{"compound": "plumboselite (Pb3O2(SeO3))", "method": "r2SCAN+rVV10", "shear modulus [GPa]": 18, "Young's modulus [GPa]": 48}
{"compound": "Ti-Nb compound TiNb", "space_group": "Cmmm", "method": "r²SCAN", "shear modulus [GPa]": 33, "Young's modulus [GPa]": 91, "observed": "Ti0.5Nb0.5 (alloy, β, Im-3m): Young's modulus 85 GPa (polycrystal, annealed 800 C, water quenched)"}
{"compound": "Pt2NiGe", "space_group": "Fmmm", "method": "r²SCAN", "shear modulus [GPa]": 62, "Young's modulus [GPa]": 170}
{"compound": "magnesium titanium rhodium boride (MgTiRh6B)", "space_group": "F-43m", "method": "r²SCAN", "shear modulus [GPa]": 106, "Young's modulus [GPa]": 276}